{"compound": "TcCu2Br6", "space_group": "R-3", "method": "r2SCAN+rVV10", "maximum spin moment within an atomic sphere [μB]": 2.07}
{"compound": "CoLuGe", "space_group": "Pnma", "method": "r2SCAN", "maximum spin moment within an atomic sphere [μB]": 1.12, "stabilization energy of the best altermagnetic state over the best competing magnetic state [meV per magnetic atom]": -6.0}
{"compound": "Cu(HSeO3)2·2H2O", "space_group": "P21/c", "method": "r2SCAN+U+rVV10", "maximum spin moment within an atomic sphere [μB]": 0.73, "mean spin splitting ⟨ΔEs⟩ of the filled bands (topmost 1 eV) [eV]": 0.028, "average spin splitting within 1 eV above the conduction band minimum [eV]": 0.002, "stabilization energy of the best altermagnetic state over the best competing magnetic state [meV per magnetic atom]": 0.0}
{"compound": "NbVMn4", "space_group": "F-43m", "method": "r2SCAN", "maximum spin moment within an atomic sphere [μB]": 2.63}